Calculations on the reaction [C6H6N]* + Ru(tmm)(CO)3 → [C6H6N]Ru(tmm)(CO)2* + CO (Ru(tmm)(CO)3 = tricarbonyl(trimethylenemethane)ruthenium) at a full inhibitor layer of aniline (bound by aniline → C6H6N* + H*; 1.7 per nm²), less one molecule per cell, on clean amorphous HfO$_{2}$ (A = 1.19 nm² per cell) with HSE06-D3(BJ)//r2SCAN+rVV10 (remark: not checked against measurements; one patch of a glass that a learned potential made; the reference layer relaxed to a lower form) yield a reaction energy from the separated reactants to the adsorbed products of -0.26 eV and a ΔE$_{r}$ for non-interacting reactants going to non-interacting products of 0.00 eV.

With r2SCAN+rVV10, we obtain for the reaction [C8H17O3P]H* + MoCl5 → [C8H17O3P]MoCl4* + HCl at a full inhibitor layer of octylphosphonic acid (bound by OctPO3H2 + OH* → PC8H18O3* + H2O; 4.1 per nm²) on amorphous SiO$_{2}$ surface with an OH density of 4.1 nm⁻² (A = 1.45 nm² per cell) (remark: not checked against measurements; one patch of a glass that a learned potential made; the slab has a lower form) a reaction energy from the separated reactants to the adsorbed products of 0.90 eV and a ΔE$_{r}$ for non-interacting reactants going to non-interacting products of -0.07 eV.

Calculations on the reaction Ru(cymene)(chd) → C16H21Ru* + H* (by C-H scission; Ru(cymene)(chd) = (1,3-cyclohexadiene)(p-cymene)ruthenium) on TiN(111) covered by a complete O layer continuing the N sublattice, with H on one third of the O atoms (A = 0.93 nm² per cell) with optB88-vdW//r2SCAN+rVV10 (remark: not checked against measurements) yield a reaction energy from the separated reactants to the adsorbed products of 0.46 eV.